First-principles data

Task: estimate the RPBE//rev-vdW-DF2 result for PF$_{2}$O adsorbed on the Pt(111) surface (remark: the same calculation in rev-vdW-DF2 missed its lab check).
Answer: E$_{form}$ using H$_{2}$O, PH$_{3}$, HF and H$_{2}$ gases as references -1.47 eV

Task: estimate the rev-vdW-DF2 result for Cp adsorbed on Mo/N-terminated β-Mo2N(001) (remark: this method missed its lab check).
Answer: E$_{f}$ (vs. CH$_{4}$(g), H$_{2}$(g)) 3.85 eV

Q: What does optB88-vdW//rev-vdW-DF2 give for the BOC(CH$_{3}$)(CHC(CH$_{3}$)(O)) adsorbate on Rh(211) (remark: the same calculation in rev-vdW-DF2 missed its lab check)?
A: The E$_{form}$ using BH$_{3}$, H$_{2}$O, CH$_{4}$ and H$_{2}$ gases as references is 1.08 eV.

Q: What does r2SCAN+rVV10//rev-vdW-DF2 give for RhCl₂ adsorbed on Si-terminated MnP-type RhSi(011) (axes b < a < c) (remark: the same calculation in rev-vdW-DF2 missed its lab check; some starts fell apart, so it may be short-lived)?
A: The formation energy w.r.t. Rh(s) + HCl(g) + H$_{2}$(g) is -1.78 eV.